DFT results

compound; system; theory; remark; result
Hf(OMe)4 adsorbed on amorphous HfO2 with 6.7 OH per nm²; molecular adsorption, coverage 0.84 nm⁻²; ωB97M-V//r2SCAN+rVV10; "not checked against measurements; one small patch, and a learned potential made the glass; counts from the monomer, though the vapour can be largely dimers"; adsorption energy (negative if bound) -3.63 eV
TaF4 on N-terminated ε-TaN(10-11); -; RPBE//rev-vdW-DF2; the same calculation in rev-vdW-DF2 missed its lab check; "adsorption energy E_ads (negative = bound) -3.12 eV; formation energy with Ta(s), HF(g) and H2(g) as reference states -6.14 eV"
TiCl4 adsorbate on the Si termination of TiSi2(111) (C54 structure) with an existing titanium adlayer of 17.6 atoms nm⁻²; slab area 1.36 × 10⁻¹⁴ cm² per cell; RPBE//rev-vdW-DF2; "the same calculation in rev-vdW-DF2 missed its lab check on clean surfaces; it may split as it lands"; "adsorption energy E_ads (negative = bound) -4.09 eV; weakening of adsorption relative to the clean surface (positive if weaker) -4.76 eV"
atomic F adsorbate on dimer-reconstructed Ge(100)-(2×1) carrying one Cl per dimer atom; coverage of 0.78 × 10¹⁴ cm⁻²; RPBE-D3//r2SCAN+rVV10; "not checked against measurements; a bond of the surface opens"; "adsorption energy (negative if bound) -3.14 eV; adsorption energy per half F2 molecule consumed, free F2 as reference -2.16 eV"
MeSH adsorbed on bare anatase TiO2(101); coverage 0.86 per nm², intact; ωB97M-V//r2SCAN+rVV10; not checked against measurements; adsorption energy (negative if bound) -0.94 eV
BCl3/hydroxylated m-ZrO2(-111), bridging OH density 4.5 nm⁻²; molecular adsorption, coverage 0.75 nm⁻²; ωB97M-V//r2SCAN+rVV10; "not checked against measurements; a bond of the surface opens"; adsorption energy (negative if bound) -2.80 eV
TiCpCl3 adsorbed on Si-terminated TiSi(210) (axes b < c < a); -; rev-vdW-DF2; this method missed its lab check; "adsorption energy E_ads (negative = bound) -2.08 eV; formation energy relative to Ti(s), CH4(g), HCl(g) and H2(g) -0.94 eV"
HCHO adsorbed on the clean NiAl(110) surface; molecular adsorption, coverage 1.08 nm⁻²; rev-vdW-DF2; the same calculation in r2SCAN+rVV10 missed its lab check; adsorption energy (negative if bound) -1.22 eV
Hf(NEtMe)4 adsorbed on α-cristobalite SiO2(101) with 2.4 OSiMe3 and 2.4 OH per nm²; molecular adsorption, coverage 0.61 nm⁻²; RPBE-D3//r2SCAN+rVV10; "not checked against measurements; one of several forms of this termination"; adsorption energy (negative if bound) -0.71 eV
benzene adsorbed on bare Si(100), with buckled dimers (p(2×2)); molecular adsorption, coverage 0.85 nm⁻²; r2SCAN+rVV10 in VASP; this method missed its lab check; adsorption energy (negative if bound) -1.79 eV
MoOCl4 on bare alpha-Al2O3(0001); molecular adsorption, coverage 0.73 nm⁻²; HSE06-D3//r2SCAN+rVV10; "not checked against measurements; partly dissociated, with a bond stretched by over 18%; a bond of the surface opens"; adsorption energy (negative if bound) -2.86 eV
Mo(NMe2)4 adsorbed on bare Cu2O(111); coverage 0.81 per nm², intact; rev-vdW-DF2//r2SCAN+rVV10; "not checked against measurements; partly dissociated, with a bond stretched by over 18%"; adsorption energy (negative if bound) -2.56 eV
CH2CH2CH2CHCH ring adsorbed on Ir(111); -; RPBE//rev-vdW-DF2; the same calculation in rev-vdW-DF2 missed its lab check; "adsorption energy E_ads (negative = bound) -0.18 eV; formation energy (reference species: CH4(g), H2(g)) 5.19 eV"
H2S on freestanding 1L-MoSe2; molecular adsorption, coverage 0.66 nm⁻²; r2SCAN+rVV10; not checked against measurements; adsorption energy (negative if bound) -0.16 eV
O-precovered Rh(111) (9.9 O per nm²) with adsorbed CO; slab area 1.01 × 10⁻¹⁴ cm² per cell; optB88-vdW//rev-vdW-DF2; "the same calculation in rev-vdW-DF2 missed its lab check on clean surfaces; the layer rearranges into a higher form than its reference, and a lower one may exist; the search may have missed a lower arrangement of the layer"; "adsorption energy E_ads (negative = bound) -1.17 eV; weakening of adsorption relative to the clean surface (positive if weaker) 0.83 eV"
OH adsorbed on TiN(111) terminated by a complete O layer on the sites of the next N layer; molecular adsorption, coverage 1.08 nm⁻²; rev-vdW-DF2; "not checked against measurements; an idealized termination; a bond of the surface opens"; adsorption energy (negative if bound) -3.87 eV
CoF2 adsorbed on Co/Si-terminated CoSi(100); -; rev-vdW-DF2; "this method missed its lab check; some starts fell apart, so it may be short-lived"; "adsorption energy E_ads (negative = bound) -3.10 eV; formation energy with Co(s), HF(g) and H2(g) as reference states -0.63 eV"
Sn(NMe2)4 adsorbed on bare β-Ga2O3(010); coverage 0.73 per nm², intact; HSE06-D3//r2SCAN+rVV10; "not checked against measurements; partly dissociated, with a bond stretched by over 18%; the surface is metastable, as it has a lower form"; adsorption energy (negative if bound) -4.67 eV
AlBr* on Al-terminated Al3Ti(110); -; optB88-vdW//rev-vdW-DF2; the same calculation in rev-vdW-DF2 missed its lab check; "adsorption energy E_ads (negative = bound) -2.02 eV; formation energy with Al(s), HBr(g) and H2(g) as reference states -1.83 eV"
atomic Br adsorbed on Mo(110); -; optB88-vdW//rev-vdW-DF2; the same calculation in rev-vdW-DF2 missed its lab check; "adsorption energy E_ads (negative = bound) -4.02 eV; formation energy (reference species: HBr(g), H2(g)) -2.39 eV"
RuCp2 adsorbed on bare InP(110); molecular adsorption, coverage 0.68 nm⁻²; rev-vdW-DF2//r2SCAN+rVV10; the same calculation in r2SCAN+rVV10 missed its lab check; adsorption energy (negative if bound) -0.64 eV
Ru(CH2CHCHCH2)(PhEt) adsorbed on Ru(0001) precovered with 7.5 NH per nm²; 1.59 nm² cell, PhEt: ethylbenzene; rev-vdW-DF2; this method missed its lab check on clean surfaces; "adsorption energy E_ads (negative = bound) -1.09 eV; weakening of adsorption relative to the clean surface (positive if weaker) 2.29 eV"
chd adsorbed on Si-terminated Mo5Si3(110); chd: 1,3-cyclohexadiene; rev-vdW-DF2; this method missed its lab check; "adsorption energy E_ads (negative = bound) -1.84 eV; formation energy (reference species: CH4(g), H2(g)) 4.71 eV"
Al(CH2CHCH2)(CH3)2 on the mixed aluminum/iridium-terminated IrAl (110) surface; -; optB88-vdW//rev-vdW-DF2; "the same calculation in rev-vdW-DF2 missed its lab check; some starts fell apart, so it may be short-lived"; "adsorption energy E_ads (negative = bound) -2.64 eV; formation energy with Al(s), CH4(g) and H2(g) as reference states 1.75 eV"
SiBr3N(CH3)2 adsorbed on Si-terminated TaSi2(10-12); -; optB88-vdW//rev-vdW-DF2; the same calculation in rev-vdW-DF2 missed its lab check; "adsorption energy E_ads (negative = bound) -0.92 eV; formation energy relative to CH4(g), NH3(g), SiH4(g), HBr(g) and H2(g) -1.99 eV"
H2O adsorbed on bare Pd(111); coverage 0.95 per nm², intact; RPBE; the same calculation in r2SCAN+rVV10 missed its lab check; adsorption energy (negative if bound) -0.07 eV
HfBr4* on Si-terminated HfSi(210) (cell axes b < c < a); -; rev-vdW-DF2; this method missed its lab check; "adsorption energy E_ads (negative = bound) -2.81 eV; formation energy with Hf(s), HBr(g) and H2(g) as reference states -8.33 eV"
CH4/H/Si0.5Ge0.5(100)-(2×1) with 1 ML H, i.e. one H per surface dimer atom; molecular adsorption, coverage 0.82 nm⁻²; RPBE-D3//r2SCAN+rVV10; "not checked against measurements; one random arrangement of the alloy"; adsorption energy (negative if bound) -0.14 eV
SiH2Cl2 adsorbed on the NiSi (010) facet terminated by nickel and silicon (b axis shortest, c axis longest); -; optB88-vdW//rev-vdW-DF2; the same calculation in rev-vdW-DF2 missed its lab check; "adsorption energy E_ads (negative = bound) -0.86 eV; formation energy relative to HCl(g), SiH4(g) and H2(g) -2.51 eV"
H2O on β-Si3N4(0001) with 6.0 Cl and 6.0 NH per nm²; molecular adsorption, coverage 0.67 nm⁻²; ωB97M-V//r2SCAN+rVV10; "not checked against measurements; at best metastable, as a reacted form is lower in r2SCAN+rVV10"; adsorption energy (negative if bound) -0.16 eV
NH adsorbed on the clean Si-Co-Si-terminated CoSi2(111) surface; molecular adsorption, coverage 0.91 nm⁻²; r2SCAN+rVV10; "not checked against measurements; a bond of the surface opens"; adsorption energy (negative if bound) -4.84 eV
C2H6 adsorbed on bare bixbyite Y2O3(111); coverage 0.52 per nm², intact; RPBE-D3//r2SCAN+rVV10; -; adsorption energy (negative if bound) -0.42 eV